DFT results

At the rev-vdW-DF2//r2SCAN+rVV10 level, the reaction SiCl2(g) → SiCl2* (addition to dangling bonds; the Si atom bridges the two sites) at the two atoms of one dimer (bare Si and bare Si) on Si(001)-(2×1) with all other surface sites capped by H (lateral cell area of 2.36 nm²) (remark: r2SCAN+rVV10 missed its lab check on barriers; a lower path may exist) shows an Ea from the adsorbed state of 0.77 eV, a transition state energy with respect to the isolated reactants of -1.12 eV and an activation energy for the back reaction of 1.26 eV.
At the rev-vdW-DF2//r2SCAN+rVV10 level, the reaction Ru(tmm)(CO)3 → Ru(tmm)(CO)2* + CO (Ru(tmm)(CO)3 = tricarbonyl(trimethylenemethane)ruthenium) on dehydrated a-SiO₂ (1.4 free OH nm⁻², strained and exposed Si) (slab cell with a surface area of 1.45 nm²) (remark: r2SCAN+rVV10 missed its lab check on barriers; a lower path may exist; one patch of a glass that a learned potential made; the slab has a lower form) shows an activation barrier relative to the adsorbed state of 1.85 eV and a TS energy relative to separated reactants of 1.29 eV.